Computed values

compound; symmetry; method; energy of formation [eV/atom]
MnVAs; Pnma; r²SCAN; -0.43
TlKRb2I4; P2/m; r²SCAN+rVV10; -1.45
K2UBrCl6; P1; r²SCAN+U; -1.95
Mn2Sr2P2N; C2/m; r²SCAN; -1.06
Au3Mg4As; R-3m; r²SCAN; -0.53
Ga4Zn9Ti11; Cmmm; r²SCAN; -0.32
C16H16Au2Cl4CuN10; C2/m; r²SCAN+rVV10; 0.04
Fe3Ca3N5; P-1; r²SCAN; -0.73
SrCa6Mg; R-3m; r²SCAN; 0.08
NbFe2Pd; P4/mmm; r²SCAN; 0.01
Na5Hf2F13; C2/m; r²SCAN; -3.61
PtAuSb4; P21/c; r²SCAN; -0.28
La2CoRhSi4; Amm2; r²SCAN; -0.84
InFe2Cl8; Cm; r²SCAN+U+rVV10; -1.11
Hf2NiIr; P21/m; r²SCAN; -0.78
Am3CrN5; I4/mcm; r²SCAN; -1.13